r2SCAN with semicore states gives a Ga atom (bonded to 5 O at 1.90 to 1.99 Å) in amorphous In-Ga mixed oxide with a molar In-to-Ga ratio of 1:2 (melt-quench model no. 6, without defects) (remark: such values missed their lab check; a learned potential made the glass) a ⁷¹Ga quadrupole coupling constant (C_Q) of 20.6 MHz. r²SCAN predicts that a Ga atom (bonded to 5 O; 3.56 Å from the defect) at an O vacancy holding one H (charge -1; as H on metal; the missing O was bonded to 1 Ga and 2 Zn; nearest metals Zn at 1.6 Å, Ga at 1.6 Å, Zn at 2.6 Å, Zn at 2.7 Å and Zn at 3.4 Å) in non-crystalline In–Ga–Zn oxide with [In]:[Ga]:[Zn] = 2:1:1 (remark: such values missed their lab check; a learned potential made the glass; it may ionize in a larger cell; metals trap two of the electrons, and in HSE06 such forms are almost never as stable as charge +1) has a ⁷¹Ga quadrupole coupling constant (C_Q) of 15.5 MHz and a ηQ of 0.34. LAK on r2SCAN geometries gives a Ga atom (bonded to 4 O; 3.49 Å from the defect) at an O vacancy holding one H (charge -1; as H on metal; the missing O was bonded to 3 Ga; nearest metals Ga at 1.6 Å, Ga at 1.7 Å, Ga at 2.2 Å, Zn at 3.3 Å and Ga at 3.5 Å) in amorphous Ga-Zn oxide (Ga:Zn = 2:1) (remark: such values missed their lab check; a learned potential made the glass; metals trap two of the electrons) a ⁷¹Ga quadrupole coupling constant (C_Q) of 30.7 MHz. LAK on r2SCAN geometries predicts that a Ga atom (bonded to 4 O and 1 H; to 4 O without the defect; 1.78 Å from the defect) at an O vacancy holding two H (charge 0; as two H on metals; the missing O was bonded to 3 Ga; nearest metals Ga at 1.7 Å, Ga at 1.9 Å, Ga at 2.0 Å, Ga at 3.2 Å and Zn at 3.2 Å) in amorphous Ga-Zn mixed oxide with a molar Ga-to-Zn ratio of 5:1 (remark: such values missed their lab check; a learned potential made the glass; includes a lasting rearrangement of the glass) has a ⁷¹Ga quadrupole coupling constant (C_Q) of 18.6 MHz. r²SCAN predicts that a Ga atom (bonded to 4 O; 3.81 Å from the defect) at an O vacancy holding one H (charge -1; as H on metal; the missing O was bonded to 2 In, 1 Ga and 1 Zn; nearest metals Zn at 1.9 Å, In at 2.3 Å, In at 2.3 Å, Ga at 2.5 Å and In at 3.4 Å) in non-crystalline In–Ga–Zn oxide with [In]:[Ga]:[Zn] = 1:2:1 (remark: such values missed their lab check; a learned potential made the glass; it may ionize in a larger cell; metals trap two of the electrons, and in HSE06 such forms are almost never as stable as charge +1) has a ⁷¹Ga quadrupole coupling constant (C_Q) of 12.7 MHz and a ηQ of 0.75. HSE06 on r2SCAN geometries gives a Ga atom (bonded to 4 O; 2.89 Å from the defect) at an O vacancy with one H 2.6 Å away (charge -1; as H on metal; the missing O was bonded to 1 In and 2 Ga; the metals nearest to the vacant site are Ga at 1.4 Å, In at 1.9 Å, Ga at 2.1 Å, Zn at 3.1 Å and Ga at 3.4 Å) in non-crystalline In–Ga–Zn oxide with [In]:[Ga]:[Zn] = 1:4:1 (remark: such values missed their lab check; a learned potential made the glass; metals trap two of the electrons, and in HSE06 such forms are almost never as stable as charge +1) a ⁷¹Ga quadrupole coupling constant (C_Q) of 16.0 MHz. r²SCAN predicts that a Ga atom (bonded to 4 O; 3.97 Å from the defect) at an O vacancy with one H 2.4 Å away (charge -1; as H on metal; the missing O was bonded to 1 In and 2 Ga; the metals nearest to the vacant site are Ga at 1.3 Å, In at 1.9 Å, Ga at 2.2 Å, Ga at 3.6 Å and In at 3.6 Å) in amorphous In-Ga mixed oxide with a molar In-to-Ga ratio of 1:1 (remark: such values missed their lab check; a learned potential made the glass; metals trap two of the electrons, and in HSE06 such forms are almost never as stable as charge +1) has a ⁷¹Ga quadrupole coupling constant (C_Q) of -8.0 MHz and a ηQ of 0.43. HSE06 on r2SCAN geometries predicts that a Ga atom (bonded to 4 O; 2.69 Å from the defect) at an O vacancy with one H 3.0 Å away (charge -1; as H on metal; the missing O was bonded to 1 In, 1 Ga and 1 Zn; the metals nearest to the vacant site are Zn at 1.6 Å, In at 2.0 Å, Ga at 2.5 Å, Zn at 3.1 Å and Zn at 3.5 Å) in InGaZnO₄ (amorphous, quench rate = 270 K/ps) (remark: such values missed their lab check; a learned potential made the glass; it may ionize in a larger cell; metals trap two of the electrons, and in HSE06 such forms are almost never as stable as charge +1; includes a lasting rearrangement of the glass) has a ⁷¹Ga quadrupole coupling constant (C_Q) of -16.2 MHz. HSE06 on r2SCAN geometries gives a Ga atom (bonded to 4 O; 3.14 Å from the defect) at an O vacancy with one H 4.1 Å away (charge +1; as H on metal; the missing O was bonded to 3 Ga; the metals nearest to the vacant site are Ga at 2.2 Å, Ga at 2.6 Å, Ga at 2.9 Å, Ga at 3.1 Å and Ga at 3.1 Å) in amorphous In-Ga oxide (In:Ga = 1:5) (remark: such values missed their lab check; a learned potential made the glass) a ⁷¹Ga quadrupole coupling constant (C_Q) of 19.5 MHz. r²SCAN predicts that a Ga atom (bonded to 5 O; 3.34 Å from the defect) at interstitial H (charge -1; as H on metal; nearest metals Ga at 1.7 Å, In at 2.2 Å, Ga at 2.8 Å, Zn at 2.9 Å and In at 3.0 Å) in amorphous In-Ga-Zn oxide (In:Ga:Zn = 2:3:1) (remark: such values missed their lab check; a learned potential made the glass; usually not the lowest form at this charge; includes a lasting rearrangement of the glass) has a ⁷¹Ga quadrupole coupling constant (C_Q) of 19.9 MHz and a ηQ of 0.48. HSE06 on r2SCAN geometries predicts that a Ga atom (neighbours O at 1.81, 1.85, 1.91 and 1.92 Å; nearest metal Ga at 2.91 Å; 3.85 Å from the defect) at an O vacancy (charge +2; the missing O was bonded to 3 Ga; nearest metals Ga at 1.9 Å, Ga at 2.4 Å, Ga at 2.7 Å, Ga at 3.0 Å and Ga at 3.2 Å) in amorphous form of Ga₂O₃ (remark: such values missed their lab check; a learned potential made the glass) has a ⁷¹Ga quadrupole coupling constant (C_Q) of 27.5 MHz and a ηQ of 0.57. r²SCAN predicts that a Ga atom (bonded to 5 O; 3.31 Å from the defect) at interstitial H (charge -1; as H on metal; nearest metals Ga at 1.7 Å, In at 2.2 Å, In at 2.8 Å, Ga at 2.9 Å and Ga at 3.1 Å) in amorphous In-Ga mixed oxide with a molar In-to-Ga ratio of 2:1 (remark: such values missed their lab check; a learned potential made the glass; the structure isn't a minimum in HSE06; usually not the lowest form at this charge) has a ⁷¹Ga quadrupole coupling constant (C_Q) of -15.3 MHz and a ηQ of 0.36. LAK on r2SCAN geometries predicts that a Ga atom (bonded to 4 O; 3.83 Å from the defect) at an O vacancy with one H 2.2 Å away (charge -1; as H on metal; the missing O was bonded to 2 Ga and 2 Zn; the metals nearest to the vacant site are Ga at 1.4 Å, Ga at 1.6 Å, Zn at 2.1 Å, Zn at 2.6 Å and Zn at 2.7 Å) in amorphous Ga-Zn mixed oxide with a molar Ga-to-Zn ratio of 1:1 (remark: such values missed their lab check; a learned potential made the glass; metals trap two of the electrons) has a ⁷¹Ga quadrupole coupling constant (C_Q) of 23.8 MHz. r2SCAN with semicore states gives a Ga atom (bonded to 4 O at 1.83 to 1.86 Å) in non-crystalline In–Ga–Zn oxide with [In]:[Ga]:[Zn] = 1:3:6 (melt-quench model no. 8, without defects) (remark: such values missed their lab check; a learned potential made the glass) a ⁷¹Ga quadrupole coupling constant (C_Q) of -7.8 MHz. r²SCAN gives a Ga atom (bonded to 4 O; 3.91 Å from the defect) at interstitial H (charge -1; as H on metal; nearest metals In at 1.8 Å, In at 1.9 Å, Ga at 2.9 Å, Ga at 3.0 Å and Ga at 3.1 Å) in amorphous In-Ga-Zn oxide (In:Ga:Zn = 3:2:1) (remark: such values missed their lab check; a learned potential made the glass; usually not the lowest form at this charge; includes a lasting rearrangement of the glass) a ⁷¹Ga quadrupole coupling constant (C_Q) of 32.0 MHz and a ηQ of 0.29. LAK on r2SCAN geometries gives a Ga atom (bonded to 4 O; 3.84 Å from the defect) at interstitial H (charge -1; as H on metal; nearest metals Zn at 1.8 Å, In at 1.8 Å, Zn at 3.2 Å, Ga at 3.4 Å and Ga at 3.7 Å) in amorphous In-Ga-Zn oxide (In:Ga:Zn = 4:1:1) (remark: such values missed their lab check; a learned potential made the glass; usually not the lowest form at this charge; includes a lasting rearrangement of the glass) a ⁷¹Ga quadrupole coupling constant (C_Q) of 15.7 MHz.